Calculated properties

Within DFT (LDA), MgIn$_2$SiN$_4$ (#121) ((001)-plane biaxial strain: +2.4%, cell clamped out of plane) is found to have a calculated minimum vertical band gap of 1.453 eV.
Within DFT (r2SCAN), MgZrNi (#189) (remark: without LO-TO splitting) is found to have a highest-frequency Γ mode without LO–TO splitting of 340 cm⁻¹.